First-principles data

α-cristobalite SiO<sub>2</sub>(101) surface with 4.9 single silanol groups per nm², surface O atom (bonded to H and Si, and to Hf of the adsorbate; level with the adsorbate-free surface's top heavy atom) beside intact adsorbed Hf(OEt)4, coverage = 0.61/nm2
functional: HSE06 ΔSCF on r2SCAN+rVV10 geometries
remark: its lab check passed, but had no case like this; at best metastable, as a reacted form is lower
core-level O 1s binding energy (from the vacuum level of the adsorbate-free surface, calibrated to one measured line): 538.83 eV
core-level O 1s binding-energy shift (relative to the substrate's own line): 0.88 eV